With ωB97M-V/SMD//B3LYP-D4, we obtain for the aqueous reaction of H$_2$SO$_4$ with Si(NHSiH$_3$)$_3$–NH$_2$ (a molecular model of silicon nitride) to cleave the Si–N linkage (3 further explicit waters, etchant at 1 mol/L, its parts already together, associative path) (remark: this method missed its lab check; the change with temperature is unreliable; ωB97M-V's Si-N barriers are far below those from measured etch rates) a ΔG‡ at 80 °C (maximum rise in G from the reactants or any prior minimum) of 33.9 kJ/mol, a log10 of the pseudo-first-order Eyring rate constant per bond in s⁻¹ at 80 °C and 1 mol/L preassociated etchant of 7.8, a ΔG‡ at 160 °C (maximum rise in G from the reactants or any prior minimum) of 38.0 kJ/mol and a log10 of the pseudo-first-order Eyring rate constant per bond in s⁻¹ at 160 °C and 1 mol/L preassociated etchant of 8.4.
With ωB97M-V/SMD//B3LYP-D4, we obtain for the aqueous cleavage of the Si-N bond of Si(OH)2-NH in the ring Si(OH)2NH(SiH2NH)3 (a cluster model of silicon nitride) by water (helped by H3PO4) (3 further explicit waters, etchant at 1 mol/L, associative path) (remark: this method missed its lab check; the change with temperature is unreliable; ωB97M-V's Si-N barriers are far below those from measured etch rates) a ΔG‡ at 80 °C (maximum rise in G from the reactants or any prior minimum) of 70.2 kJ/mol, a base-10 logarithm of the per-bond Eyring rate in s⁻¹ at 80 °C and an etchant concentration of 1 mol L⁻¹ of 2.5, a ΔG‡ at 160 °C (maximum rise in G from the reactants or any prior minimum) of 89.2 kJ/mol and a base-10 logarithm of the per-bond Eyring rate in s⁻¹ at 160 °C and an etchant concentration of 1 mol L⁻¹ of 2.2.
With ωB97M-V/SMD//B3LYP-D4, we obtain for the aqueous cleavage of the Si-O bond of Si(OSiH3)2(SiH3)-OSiH3 (a cluster model of silicon's native oxide) by OH⁻ (3 further explicit waters, etchant at 1 mol/L, associative path) (remark: this method missed its lab check; the change with temperature is unreliable) a ΔG‡ at 80 °C (maximum rise in G from the reactants or any prior minimum) of 53.5 kJ/mol and a base-10 logarithm of the per-bond Eyring rate in s⁻¹ at 80 °C and an etchant concentration of 1 mol L⁻¹ of 5.0.
Calculations on Si(OSiH$_3$)$_2$(CH$_3$)–OSiH$_3$ + HF·H$_3$O⁺ (aqueous Si–O cleavage, low-k OSG cluster model) (3 further explicit waters, etchant at 1 mol/L, its parts already together, direct path with no adduct) with ωB97M-V/SMD//B3LYP-D4 (remark: this method missed its lab check; the change with temperature is unreliable) yield a ΔG‡ at 80 °C (maximum rise in G from the reactants or any prior minimum) of 93.9 kJ/mol and a log10 of the pseudo-first-order Eyring rate constant per bond in s⁻¹ at 80 °C and 1 mol/L preassociated etchant of -1.0.
With ωB97M-V/SMD//B3LYP-D4, we obtain for the reaction Si(OH)$_3$-OAl(OH)$_2$(H$_2$O) + OH⁻ (aqueous Si–O cleavage, Al silicate cluster model) (3 further explicit waters, etchant at 1 mol/L, associative path) (remark: this method missed its lab check; the change with temperature is unreliable; the metal has fewer neighbors than in many solids, so may react far more easily than its film; the metal may hold too few waters; forms with a further bridge, which can be much lower, were left out) a ΔG‡ at 80 °C (maximum rise in G from the reactants or any prior minimum) of 114.8 kJ/mol and a base-10 logarithm of the per-bond Eyring rate in s⁻¹ at 80 °C and an etchant concentration of 1 mol L⁻¹ of -4.1.
Calculations on the Si-Si oxidation step for Si in NH$_3$/H$_2$O$_2$/H2O solution (cluster model: SiH(SiH$_3$)$_2$-SiH$_3$) (3 further explicit waters, etchant at 1 mol/L, its parts already together, multistep oxidation) with ωB97M-V/SMD//B3LYP-D4 (remark: this method missed its lab check; the change with temperature is unreliable) yield a ΔG‡ at 80 °C (maximum rise in G from the reactants or any prior minimum) of 98.0 kJ/mol and a log10 of the pseudo-first-order Eyring rate constant per bond in s⁻¹ at 80 °C and 1 mol/L preassociated etchant of -1.6.
Calculations on the wet-etch step in which H$_3$PO$_4$ and H$_3$O⁺ in water jointly break the Si-O bond of the SiO$_2$ cluster model Si(OSiH$_3$)$_2$F-OSiH$_3$ (3 further explicit waters, etchant at 1 mol/L, its parts already together, associative path) with ωB97M-V/SMD//B3LYP-D4 (remark: this method missed its lab check; the change with temperature is unreliable) yield a ΔG‡ at 80 °C (maximum rise in G from the reactants or any prior minimum) of 72.7 kJ/mol, a log10 of the pseudo-first-order Eyring rate constant per bond in s⁻¹ at 80 °C and 1 mol/L preassociated etchant of 2.1, a ΔG‡ at 160 °C (maximum rise in G from the reactants or any prior minimum) of 89.8 kJ/mol and a log10 of the pseudo-first-order Eyring rate constant per bond in s⁻¹ at 160 °C and 1 mol/L preassociated etchant of 2.1.
With ωB97M-V/SMD//B3LYP-D4, we obtain for the aqueous cleavage of the P-O bond of PO(OH)2-OSi(OH)3 (a cluster model of phosphosilicate glass) by HF2⁻ (3 further explicit waters, etchant at 1 mol/L, associative path) (remark: this method missed its lab check; the change with temperature is unreliable) a ΔG‡ at 80 °C (maximum rise in G from the reactants or any prior minimum) of 101.2 kJ/mol and a base-10 logarithm of the per-bond Eyring rate in s⁻¹ at 80 °C and an etchant concentration of 1 mol L⁻¹ of -2.1.